Computed values

At the PBE level, ZnCd₅O₆ (space group C2/m, monoclinic) shows an avg. distance from Cd to its 6 NNs of 2.370 Å. According to PBEsol, ordered Zn₀.₅Cd₀.₅Al₂O₄ (space group Amm2, orthorhombic) has an avg. distance from Cd to its 6 NNs of 2.305 Å. At the PBEsol level, ZnCd₂O₃ (space group C2/m, monoclinic) shows an avg. distance from Cd to its 6 NNs of 2.336 Å. According to PBEsol, CdGeZn2Sn2O8 (space group C2/m) has an avg. distance from Cd to its 6 NNs of 2.282 Å and an avg. distance from Ge to its 6 NNs of 2.245 Å. At the PBEsol level, ordered Zn₀.₅Cd₁.₅SnO₄ (space group Pm, monoclinic) shows an avg. distance from Cd to its 6 NNs of 2.333 Å and an avg. distance from Zn to its 6 NNs of 2.205 Å. At the PBE level, ordered Cd₀.₂₅Hg₀.₇₅SbS₂Cl (space group Pm, monoclinic) shows an avg. distance from Cd to its 6 NNs of 2.760 Å and an avg. distance from Hg to its 6 NNs of 2.857 Å.